{"compound": "monoclinic Ga2In2As2PSb", "space_group": "No. 3", "method": "SevenNet-l3i5 (machine-learned potential)", "volume per atom [A^3/atom]": 27.2}
{"compound": "Mn6N", "space_group": "P-31m", "system": "+0.8% biaxial strain in the (0001) plane", "method": "r2SCAN+rVV10", "volume per atom [A^3/atom]": 9.8}
{"compound": "trigonal SrLaAu2P2", "space_group": "No. 164", "system": "-1.2% axial strain in the [11-20] direction", "method": "r2SCAN meta-GGA", "remark": "without LO-TO splitting", "highest-frequency Γ mode without LO–TO splitting [cm-1]": 250}
{"compound": "CrNi4", "space_group": "I4/m", "method": "DFT-LDA", "average DOS within approximately ±0.4 eV of the Fermi level [states/eV per atom]": 1.341}
{"compound": "BeTe", "space_group": "P42/mnm", "method": "PET-OMAD-S (machine-learned potential)", "volume per atom [A^3/atom]": 23.2}
{"compound": "trigonal CdBeZn2S4", "space_group": "No. 156", "method": "GGA-PBEsol", "static εr": 8.9}
{"compound": "rhombohedral Mg4PdAg2", "space_group": "No. 166", "method": "GGA-PBEsol", "ΔEf [eV per atom]": -0.31}
{"compound": "TaNb2Pd3", "space_group": "P4/mmm", "method": "vdW-DF-cx", "remark": "doubtful: it includes the strain energy of another functional's geometry", "ΔEf [eV per atom]": -0.32}